Task: estimate the EDIP (force field) result for open-framework Si (Si24) (+1% biaxial strain in the (010) plane) (remark: without LO-TO splitting).
Answer: highest Γ-point phonon frequency 591 1/cm
As measured, unstrained Si (Fd-3m) has a highest zone-centre phonon of 520 cm⁻¹ (Raman scattering).

Q: What does r2SCAN give for ordered MgSe0.5Te0.5 (I-42d) (remark: without LO-TO splitting)?
A: The highest Γ-point phonon frequency is 306 1/cm.